Simulation summary

Formula; Case; Theory; Remark; Result
gas-phase reaction Ru(MeCp)(dmpd) + H2 → Ru(MeCp)H + Hdmpd; dmpd: 2,4-dimethylpentadienyl; PBE0-D3(BJ); not checked against measurements; "ΔH_298K for the reaction 272.2 kJ/mol; ΔS_rxn at 298 K and 1 bar 110 J/(mol K)"
the gas-phase reaction BH2Br → BH + HBr; -; ωB97M(2)//PBE0-D3(BJ); not checked against measurements; ΔH_298K of reaction 435.3 kJ/mol